Calculated properties

* bare W-terminated WC(0001), tetrakis(dimethylamido)hafnium adsorbed on a full inhibitor layer of aniline (bound by aniline → C6H6N* + ½ H2; 3.4 per nm²), surface cell area 0.88 nm², p = 10 Pa: transition-state theory on r²SCAN+rVV10 (remark: not checked against measurements; crowded by its periodic images; the layer has a lower form; with estimated vibrations) base-10 logarithm of the equilibrium fractional coverage of the intact adsorbate at 250 °C, without reactions -6.2
* amorphous MoO3, OH coverage 4.1 nm⁻² (native MoOx model), bis(ethylcyclopentadienyl)ruthenium adsorbed on a full inhibitor layer of butanethiol (bound by BuSH + OH* → C4H9S* + H2O; 4.1 per nm²), surface cell area 1.46 nm², p = 10 Pa: transition-state theory on r²SCAN+rVV10 (remark: not checked against measurements; one patch of a glass that a learned potential made; with estimated vibrations) base-10 logarithm of the equilibrium fractional coverage of the intact adsorbate at 250 °C, without reactions -6.4
* amorphous Si3N4 surface with 4.3 NH2 nm⁻² and 4.3 NH nm⁻², tetrakis(dimethylamido)hafnium adsorbed on a full inhibitor layer of (3-aminopropyl)triethoxysilane (bound by APTES → SiC9H22NO3* + H*; 1.7 per nm²), surface cell area 1.16 nm², p = 10 Pa: transition-state theory on r²SCAN+rVV10 (remark: not checked against measurements; one patch of a glass that a learned potential made; the reference layer relaxed to a lower form; the slab has a lower form; with estimated vibrations) base-10 logarithm of the equilibrium fractional coverage of the intact adsorbate at 250 °C, without reactions -12.0
* amorphous WO3 with an OH density of 4.1 nm⁻², as a model of native W oxide, H2 adsorbed on a full inhibitor layer of butylphosphonic acid (bound by BuPO3H2 + OH* → PC4H10O3* + H2O; 1.4 per nm²), surface cell area 1.46 nm², p = 10 Pa: transition-state theory on HSE06-D3(BJ)//r²SCAN+rVV10 (remark: r2SCAN+rVV10 missed its lab check on layers' densities and losses; one patch of a glass that a learned potential made) base-10 logarithm of the equilibrium fractional coverage of the intact adsorbate at 250 °C, without reactions -8.1
* bare (100) face of TiN, (ethylcyclopentadienyl)(pyrrolyl)ruthenium adsorbed on a full inhibitor layer of acetylacetone (enol) (bound by Hacac → C5H7O2* + ½ H2; 3.4 per nm²), less one molecule per cell,, surface cell area 1.78 nm², p = 10 Pa: transition-state theory on rev-vdW-DF2//r²SCAN+rVV10 (remark: not checked against measurements; with estimated vibrations) base-10 logarithm of the equilibrium fractional coverage of the intact adsorbate at 250 °C, without reactions -9.3
* W(110) (clean surface), MoO2Cl2 adsorbed on a full inhibitor layer of aniline (bound by aniline → C6H6N* + ½ H2; 2.7 per nm²), less one molecule per cell,, surface cell area 1.48 nm², p = 10 Pa: transition-state theory on optB88-vdW//r²SCAN+rVV10 (remark: not checked against measurements; with estimated vibrations) base-10 logarithm of the equilibrium fractional coverage of the intact adsorbate at 400 °C, without reactions 0.0
* wurtzite CoO(0001) with 5.7 bridging OH per nm² (a model of cobalt's native oxide), tetrakis(dimethylamido)hafnium adsorbed on a full inhibitor layer of (dimethylamino)trimethylsilane (bound by SiMe3(NMe2) + H* → SiC3H9* + C2H7N; 2.8 per nm²), 1.40 nm² cell, gas at 10 Pa: transition-state theory on HSE06-D3(BJ)//r²SCAN+rVV10 (remark: not checked against measurements; with estimated vibrations) base-10 logarithm of the equilibrium fractional coverage of the intact adsorbate at 250 °C, without reactions -9.9
* Rh(111) (clean surface), bis(ethylcyclopentadienyl)ruthenium adsorbed on a full inhibitor layer of aniline (bound by aniline → C6H6N* + ½ H2; 3.0 per nm²), surface cell area 0.99 nm², p = 10 Pa: transition-state theory on optB88-vdW//r²SCAN+rVV10 (remark: not checked against measurements; crowded by its periodic images; its electronic state is in doubt; r2SCAN+rVV10's magnetism here may be an artefact; with estimated vibrations) base-10 logarithm of the equilibrium fractional coverage of the intact adsorbate at 250 °C, without reactions -1.4
* hydroxylated monoclinic HfO2(-111), with 2.3 terminal OH and 2.3 bridging OH per nm², bis(ethylcyclopentadienyl)ruthenium adsorbed on a full inhibitor layer of (dimethylamino)trimethylsilane (bound by SiMe3(NMe2) + H* → SiC3H9* + C2H7N; 3.1 per nm²), less one molecule per cell,, 1.31 nm² cell, gas at 10 Pa: transition-state theory on r²SCAN+rVV10 (remark: not checked against measurements; the reference layer relaxed to a lower form; with estimated vibrations) base-10 logarithm of the equilibrium fractional coverage of the intact adsorbate at 250 °C, without reactions -8.4
* Cu(111) (clean surface), (cyclopentadienyl)tris(dimethylamido)hafnium adsorbed on a full inhibitor layer of butyltrihydroxysilane (bound by Si(nBu)(OH)3 → SiC4H11O3* + ½ H2; 5.4 per nm²), less one molecule per cell,, surface cell area 1.48 nm², p = 10 Pa: transition-state theory on rev-vdW-DF2//r²SCAN+rVV10 (remark: not checked against measurements; the reference layer relaxed to a lower form; with estimated vibrations) base-10 logarithm of the equilibrium fractional coverage of the intact adsorbate at 250 °C, without reactions -11.3
* bare c-TaN(100) (distorted), MoO2Cl2 adsorbed on a full inhibitor layer of (dimethylamino)trimethylsilane (bound by SiMe3(NMe2) → SiC5H14N* + ½ H2; 1.9 per nm²), surface cell area 1.54 nm², p = 10 Pa: transition-state theory on r²SCAN+rVV10 (remark: not checked against measurements; its electronic state is in doubt; the ideal slab's distortion is peculiar to this cell; with estimated vibrations) base-10 logarithm of the equilibrium fractional coverage of the intact adsorbate at 400 °C, without reactions 0.0
* Si0.5Ge0.5(100) with OH on each dimer's Si and H on its Ge, on alternate sides of the row, tetrakis(dimethylamido)hafnium adsorbed on a full inhibitor layer of (dimethylamino)trimethylsilane (bound by SiMe3(NMe2) + H* → SiC3H9* + C2H7N; 3.3 per nm²), surface cell area 1.22 nm², p = 10 Pa: transition-state theory on optB88-vdW//r²SCAN+rVV10 (remark: not checked against measurements; one random arrangement of the alloy; with estimated vibrations) base-10 logarithm of the equilibrium fractional coverage of the intact adsorbate at 250 °C, without reactions -8.2
* low-cristobalite SiO2(101) carrying 4.9 single (non-geminal) silanols per nm², MoCl5 adsorbed on a full inhibitor layer of (dimethylamino)trimethylsilane (bound by SiMe3(NMe2) + H* → SiC3H9* + C2H7N; 2.5 per nm²), less one molecule per cell,, surface cell area 1.63 nm², p = 10 Pa: transition-state theory on HSE06-D3(BJ)//r²SCAN+rVV10 (remark: not checked against measurements; with estimated vibrations) base-10 logarithm of the equilibrium fractional coverage of the intact adsorbate at 400 °C, without reactions -6.7
* GaN(0001) fully covered by OH and H2O in a 3:1 ratio, one per top Ga site, tricarbonyl(trimethylenemethane)ruthenium adsorbed, surface cell area 1.05 nm², p = 10 Pa: transition-state theory on rev-vdW-DF2//r²SCAN+rVV10 (remark: not checked against measurements; the polar slab has an unscreened field; the slab has a lower form) base-10 logarithm of the equilibrium fractional coverage of the intact adsorbate at 250 °C, without reactions -9.9
* Ru(0001) (clean surface), tris(acetylacetonato)ruthenium adsorbed on a full inhibitor layer of bis(dimethylamino)dimethylsilane (bound by SiMe2(NMe2)2 → SiC6H17N2* + ½ H2; 1.9 per nm²), less one molecule per cell,, surface cell area 1.57 nm², p = 10 Pa: transition-state theory on r²SCAN+rVV10 (remark: not checked against measurements; it binds more strongly between the inhibitors; rates may be too high at low temperature; with estimated vibrations) base-10 logarithm of the equilibrium fractional coverage of the intact adsorbate at 250 °C, without reactions -3.8
* Mo(110) with a (2×1) overlayer of 0.5 ML O in threefold hollow sites, MoO2Cl2 adsorbed on a full inhibitor layer of butanethiol (bound by BuSH → C4H9S* + ½ H2; 5.0 per nm²), surface cell area 1.82 nm², p = 10 Pa: transition-state theory on r²SCAN+rVV10 (remark: not checked against measurements; with estimated vibrations) base-10 logarithm of the equilibrium fractional coverage of the intact adsorbate at 400 °C, without reactions -7.9
* F-terminated amorphous Al2O3 (7.2 F nm⁻²), (1-ethyl-1,4-cyclohexadiene)(ethylbenzene)ruthenium adsorbed, surface cell area 1.11 nm², p = 10 Pa: transition-state theory on r²SCAN+rVV10 (remark: not checked against measurements; one patch of a glass that a learned potential made; the slab has a lower form) base-10 logarithm of the equilibrium fractional coverage of the intact adsorbate at 250 °C, without reactions -1.9
* disordered RuO2 layer on Ru(0001), with 3.8 OH per nm² (a model of ruthenium's native oxide), carrying the product of O-H* + RuO4 → O-RuO3(OH)*, H2 adsorbed, 1.57 nm² cell, gas at 10 Pa: transition-state theory on optB88-vdW//r²SCAN+rVV10 (remark: not checked against measurements; its electronic state is in doubt; one patch of a glass that a learned potential made; the reference surface relaxed to a lower form) base-10 logarithm of the equilibrium fractional coverage of the intact adsorbate at 250 °C, without reactions -10.9
* bare NiSi(010) surface, indexed in Pnma with b as the shortest axis, MoO2Cl2 adsorbed on a full inhibitor layer of butanethiol (bound by BuSH → C4H9S* + H*; 4.4 per nm²), less one molecule per cell,, surface cell area 1.13 nm², p = 10 Pa: transition-state theory on optB88-vdW//r²SCAN+rVV10 (remark: not checked against measurements; it binds more strongly between the inhibitors; the reference layer relaxed to a lower form; the slab has a lower form; with estimated vibrations) base-10 logarithm of the equilibrium fractional coverage of the intact adsorbate at 400 °C, without reactions -7.8
* amorphous Ta2O5 with 4.7 OH per nm², carrying the product of Mo(cht)(CO)3 → Mo(cht)(CO)2* + CO, H2 adsorbed, 1.27 nm² cell, gas at 10 Pa: transition-state theory on rev-vdW-DF2//r²SCAN+rVV10 (remark: not checked against measurements; one patch of a glass that a learned potential made; the slab has a lower form) base-10 logarithm of the equilibrium fractional coverage of the intact adsorbate at 250 °C, without reactions -8.9
* SiC (4H polytype, (0001) surface, one H bound to each top Si), tricarbonyl(trimethylenemethane)ruthenium adsorbed, surface cell area 0.98 nm², p = 10 Pa: transition-state theory on ωB97M-V//r²SCAN+rVV10 (remark: not checked against measurements; on the hexagonally stacked one of this polytype's two terraces) base-10 logarithm of the equilibrium fractional coverage of the intact adsorbate at 250 °C, without reactions -9.6